Calculated properties

GGA-PBEsol gives the (001) surface of FePd3Cu (Cmcm) (3.9 Å film) an electron work function of 5.01 eV.
HSE predicts that the Co_{Ir} defect in IrZr3 (No. 5) (1 in 8) has a substitutional energy of 2.47 eV.